DFT results

bare W(110) surface versus an amorphous Si3N4 surface with 4.3 NH2 per nm² and 4.3 NH per nm², initial uptake of MoCl5 after the inhibitor C6H6 (100 Pa; a layer with a one-molecule gap in each cell wherever it stays), under 10 Pa of precursor by transition-state theory on optB88-vdW//r2SCAN+rVV10 (no better than guessing on published processes) (remark: r2SCAN+rVV10 missed its lab check on sticking probabilities; first steps on ideal surfaces, not a film's selectivity; one patch of a glass that a learned potential made; the slab has a lower form; this approach missed its lab check on selectivity; uptake on Si3N4 may be too high; uptake on W(110) may be too high) => lg of the substrate-to-substrate uptake rate ratio, W(110) divided by Si3N4, T = 250 °C 0.0, lg of the substrate-to-substrate uptake rate ratio, W(110) divided by Si3N4, T = 400 °C 0.0, lg of the substrate-to-substrate uptake rate ratio, W(110) divided by Si3N4, T = 550 °C 0.4